DFT results

amorphous SiO2 surface at a coverage of 4.1 OH per nm², C atom (in a molecule with no bond to the surface; bonded to 3 H and C; 0.7 Å below the adsorbate-free surface's top heavy atom; one of 2 alike) of intact adsorbed (3-aminopropyl)triethoxysilane, θ = 0.69 nm⁻² | PBEsol ΔSCF on r2SCAN+rVV10 geometries (remark: its lab check passed, but had no case like this; one small patch, and a learned potential made the glass; the surface is metastable, as it has a lower form) | C 1s core-level binding energy (CLBE, from the surface's pre-adsorption vacuum level, aligned to one measured peak): 290.13 eV